## La3Mo4O16F (P-1)
r2SCAN results
bulk modulus divided by modulus of rigidity: 2.40
longitudinal elastic wave velocity (vl): 4.56 km s⁻¹
transverse elastic wave velocity vt: 2.36 km s⁻¹
average elastic wave velocity vm: 2.64 km s⁻¹
ΘD: 316 K
minimal lattice thermal conductivity (k_min): 0.83 W/m-K

## Sr3ScSn2O9 (P-3m1)
r2SCAN results
remark: metallic, and in good metals electrons carry most of the heat
bulk modulus divided by modulus of rigidity: 1.84
longitudinal elastic wave velocity (vl): 6.86 km s⁻¹
transverse elastic wave velocity vt: 3.85 km s⁻¹
average elastic wave velocity vm: 4.29 km s⁻¹
ΘD: 535 K
minimal lattice thermal conductivity (k_min): 1.4 W/m-K

## Sr3YIn4 (P4/mmm)
r2SCAN results
remark: metallic, and in good metals electrons carry most of the heat
bulk modulus divided by modulus of rigidity: 1.82
longitudinal elastic wave velocity (vl): 3.43 km s⁻¹
transverse elastic wave velocity vt: 1.93 km s⁻¹
average elastic wave velocity vm: 2.15 km s⁻¹
ΘD: 202 K
minimal lattice thermal conductivity (k_min): 0.41 W/m-K

## Hf3CoN (Cmcm)
r2SCAN results
remark: metallic, and in good metals electrons carry most of the heat
bulk modulus divided by modulus of rigidity: 1.68
longitudinal elastic wave velocity (vl): 4.97 km s⁻¹
transverse elastic wave velocity vt: 2.86 km s⁻¹
average elastic wave velocity vm: 3.18 km s⁻¹
ΘD: 380 K
minimal lattice thermal conductivity (k_min): 0.96 W/m-K